With v2-sregTM, we obtain for a thin (110)-oriented layer of BeSnSb2 (≈11-Å-thick layer with the outermost Sb substituted by P, indices in the ordered crystal's lattice basis) an electron affinity of 4.75 eV.
Calculations on KScS2 (11-20) (space group R-3m, rhombohedral) (9.5 Å thick film) with GGA-PBEsol yield an electron affinity of 2.88 eV.